Simulation summary

[r²SCAN] Zr3Sc3Ru2Pt4 in I4/mmm: mass density = 10.85 g/cm³, avg. NN distance rNN = 2.830 Å, cell parameter a = 4.611 Å, lattice constant c = 20.03 Å, mean bond length at the Sc site for 8-fold coordination = 2.846 Å, mean bond length at the Zr site for 8-fold coordination = 2.847 Å
[r2SCAN+rVV10] trigonal MoPt3Se2Te6 in #156: mass density = 8.987 g/cm³, avg. NN distance rNN = 2.677 Å, cell parameter a = 3.698 Å, lattice constant c = 25.03 Å, ⟨dNN⟩ (Pt site, 6-fold coordination) = 2.655 Å
[r²SCAN] trigonal VSiGe in #153: mass density = 6.248 g/cm³, avg. NN distance rNN = 2.526 Å, cell parameter a = 4.655 Å, lattice constant c = 6.443 Å, ⟨dNN⟩ (V site, 10-fold coordination) = 2.628 Å
[r²SCAN] Li2BaSiO4 in I-42m: mass density = 4.090 g/cm³, avg. NN distance rNN = 1.881 Å, cell parameter a = 5.300 Å, lattice constant c = 7.034 Å, ⟨dNN⟩ (Si site, 4-fold coordination) = 1.647 Å